La2PtPd2(001) slab in Immm, 4.0 Å film / MACE-MPA-0 (machine-learned potential) / surface energy: 1.34 J/m²
Ta4W3Mo4(110) slab in C2/m, 8.9 Å film / r²SCAN / surface energy: 3.20 J/m²
Sc3GeN(101) slab in P4/mbm, 3.5 Å film / GGA-PBEsol / surface energy: 1.65 J/m²
Ti8AlSb2 in C2/m, (100) surface, 13.3 Å film / GGA-PBEsol / surface energy: 1.46 J/m²